{"compound": "RuIrCu3Al5", "space_group": "Cm", "method": "MACE-MPA-0 (machine-learned potential)", "transverse speed of sound in a polycrystal [km/s]": 2.942, "elastic Debye temperature [K]": 400.3}
{"compound": "tetragonal Y5SbBi4", "space_group": "I4/m", "method": "MACE-MPA-0 (machine-learned potential)", "remark": "without LO-TO splitting", "highest zone-center phonon [cm⁻¹]": 144}
{"compound": "tetragonal Ag2SrSbAs", "space_group": "P4/nmm", "system": "(100) facet, d_slab = 4.6 Å", "method": "DFT (r2SCAN)", "mean distance to the nearest neighbour [Å]": 2.787, "distance between the film's outermost nuclei [Å]": 2.977, "shortest distance between two atoms [Å]": 2.609}
{"compound": "L10 AuCu", "space_group": "P4/mmm", "system": "Be substituting for Cu, 1 in 16", "method": "r²SCAN+SOC", "density of states within about 0.4 eV of the Fermi level [states/eV per atom]": 0.286}
{"compound": "trigonal Zr3S5Te", "space_group": "P31m", "system": "free-standing 2D crystal, 2-layer stack", "method": "rVV10", "cleavage energy [J/m²]": 0.36}
{"compound": "tetragonal Pd2CaPAs", "space_group": "I4mm", "system": "Bi at the As position (Bi(As)), on 1 of 9 sublattice sites", "method": "r²SCAN+SOC", "remark": "doubtful: it includes the strain energy of another functional's geometry", "substitution energy [eV]": 1.28}
{"compound": "monoclinic In2Ag2MgBa", "space_group": "C2/m", "system": "Sr at the Ba position (Sr(Ba)), on 1 of 4 sublattice sites", "method": "DFT (LDA)", "density of states within about 0.4 eV of the Fermi level [states/eV per atom]": 0.485}
{"compound": "orthorhombic PdSr3Ca", "space_group": "Fmm2", "method": "hybrid DFT (HSE06)", "density of states within about 0.4 eV of the Fermi level [states/eV per atom]": 0.623}
{"compound": "hexagonal HfN", "space_group": "P6_3/mmc", "system": "(10-10) facet, d_slab = 10.8 Å", "experimental value": "HfN (Fm-3m): work function 3.7 eV", "method": "DFT (r2SCAN)", "work function [eV]": 3.95}
{"compound": "tetragonal RuNb5", "space_group": "P4/mmm", "method": "DFT-PBEsol", "remark": "without LO-TO splitting", "highest zone-center phonon [cm⁻¹]": 250}
{"compound": "cubic Ni4PdS8", "space_group": "F-43m", "system": "(001) facet, d_slab = 14.2 Å", "method": "r²SCAN+rVV10", "surface energy [J/m²]": 0.61}
{"compound": "Pt2ZrSr", "system": "(110)-oriented slab, approximately 10 Å thick, indexed in the ordered unit cell, with Ca on the outermost Sr sites", "method": "DFT (r2SCAN)", "work function [eV]": 3.30}